Calculated properties

Compound	Space group	Case	measured	Functional	Remark	Result
trigonal Ti₂Mo₃Ni	P3m1, No. 156	at 10 gigapascals	-	DFT (PBEsol)	-	lattice constant a 2.687 Å; length of lattice vector c 13.66 Å; density ρ 8.597 g cm⁻³; mean nearest-neighbour (NN) spacing 2.617 Å; shortest Mo nearest-neighbour distance 2.599 Å; distance from Mo to its farthest first-shell neighbor 2.869 Å
tellurium-I	-	uniaxial [11̄00] strain of +2%	unstrained Te (hex, P3121): a = 4.45 Å; unstrained Te (hexagonal-rhombohedral, P3121): density = 6.24 g/cm³ (293 K)	PBE+D3(BJ)	-	lattice constant a 4.369 Å; length of lattice vector c 5.919 Å; density ρ 6.578 g cm⁻³; mean nearest-neighbour (NN) spacing 2.924 Å; shortest Te nearest-neighbour distance 2.922 Å; distance from Te to its farthest first-shell neighbor 2.929 Å
trigonal CoIr₂Si₆	P3̄m1, No. 164	uniaxial [11̄00] strain of +1%	-	DFT (PBE)	-	lattice constant a 3.984 Å; length of lattice vector c 9.772 Å; density ρ 7.624 g cm⁻³; mean nearest-neighbour (NN) spacing 2.389 Å; shortest Si nearest-neighbour distance 2.294 Å; distance from Si to its farthest first-shell neighbor 2.952 Å
rhombohedral WTi₄C₅	R3̄m, No. 166	uniaxial [0001] strain of +2.4%	-	DFT (PBE)	-	lattice constant a 3.049 Å; length of lattice vector c 38.63 Å; density ρ 6.972 g cm⁻³; mean nearest-neighbour (NN) spacing 2.172 Å; shortest Ti nearest-neighbour distance 2.163 Å; distance from Ti to its farthest first-shell neighbor 2.198 Å
orthorhombic TaNb₂Ru₉	Cmmm, No. 65	-	-	r2SCAN meta-GGA	-	lattice constant a 5.479 Å; cell parameter along the b axis 16.44 Å; length of lattice vector c 3.878 Å; density ρ 12.14 g cm⁻³; mean nearest-neighbour (NN) spacing 2.737 Å; shortest Nb nearest-neighbour distance 2.737 Å
monoclinic Sn₃GeSi₂N₈	Pm, No. 6	-2.4% (001) biaxial strain	-	DFT (PBEsol)	-	lattice constant a 7.791 Å; cell parameter along the b axis 3.115 Å; length of lattice vector c 8.167 Å; density ρ 5.519 g cm⁻³; mean nearest-neighbour (NN) spacing 1.856 Å; shortest Sn nearest-neighbour distance 1.970 Å
cubic ScIn₃N₄	Pm3̄m, No. 221	-	-	DFT (PBE)	-	lattice constant a 4.668 Å; density ρ 7.273 g cm⁻³; mean nearest-neighbour (NN) spacing 2.334 Å
orthorhombic Ru₂CoCu	Pmmm, No. 47	-1.5% (001) biaxial strain	-	DFT (PBEsol)	doubtful	lattice constant a 2.526 Å; cell parameter along the b axis 3.618 Å; length of lattice vector c 5.227 Å; density ρ 11.28 g cm⁻³; mean nearest-neighbour (NN) spacing 2.526 Å; shortest Co nearest-neighbour distance 2.526 Å
orthorhombic CsPbSnI₅	Fmmm, No. 69	uniaxial [010] strain of +1%	-	DFT (PBE)	-	lattice constant a 12.94 Å; cell parameter along the b axis 13.08 Å; length of lattice vector c 16.95 Å; density ρ 5.065 g cm⁻³; mean nearest-neighbour (NN) spacing 3.220 Å; shortest Cs nearest-neighbour distance 4.042 Å
In2Al3NP4	Cm	+1% biaxial strain in the (010) plane	-	DFT (PBEsol)	-	lattice constant a 13.03 Å; cell parameter along the b axis 3.764 Å; length of lattice vector c 9.550 Å; density ρ 3.704 g cm⁻³; mean nearest-neighbour (NN) spacing 2.270 Å; shortest N nearest-neighbour distance 2.060 Å
orthorhombic Rb₄MgFe₃F₁₂	C222, No. 21	-	-	PBE+U	-	lattice constant a 8.422 Å; cell parameter along the b axis 16.86 Å; length of lattice vector c 4.221 Å
hexagonal Ga₂SeS	P6₃mc, No. 186	uniaxial [11̄00] strain of +1%	-	PBE+D3(BJ)	-	lattice constant a 3.705 Å; length of lattice vector c 15.65 Å; density ρ 4.500 g cm⁻³; mean nearest-neighbour (NN) spacing 2.410 Å; shortest Ga nearest-neighbour distance 2.372 Å; distance from Ga to its farthest first-shell neighbor 2.456 Å